## fluorine substituting for oxygen in amorphous indium gallium zinc oxide (In:Ga:Zn = 2:2:1), O site initially coordinated by four In (2.10, 2.11, 2.16, 2.65 Å), Fermi level at the CBM, chemical potentials from ½F2 and ½O2
hybrid DFT (HSE06) results
remark: a learned potential made the glass; not checked against measurements; one site in one model; includes a lasting rearrangement of the glass
formation energy (charge +1): -0.87 eV
formation energy (charge -1): -0.20 eV

## CH3CC on Si-terminated CoSi2(111)
rev-vdW-DF2 results
remark: this method missed its lab check
formation energy (against CH4(g) and H2(g)): 3.64 eV